r2SCAN meta-GGA run on Cu₂MgSe₂SiTe₂ in C2 finished: ρ = 4.972 g cm⁻³, average nearest-neighbour interatomic distance = 2.436 Å, a = 12.67 Å, length of lattice vector b = 5.919 Å, c-axis length = 5.902 Å, conventional unit cell angle β = 116.6 °
r2SCAN meta-GGA run on Fe2CuPt in P4/mmm finished: ρ = 11.98 g cm⁻³, average nearest-neighbour interatomic distance = 2.581 Å, average distance between Fe and its 12 nearest neighbours = 2.629 Å, average distance between Cu and its 12 nearest neighbours = 2.629 Å